beta-Si3N4, carbon–oxygen complex (C_Si–O_N), charge 0, Cs symmetry by DFT-r2SCAN => mean distance from C to 3 N neighbours (for the defect's C) 1.463 Å, mean distance from O to 2 Si neighbours (for the defect's O) 1.639 Å, net spin moment 1 μB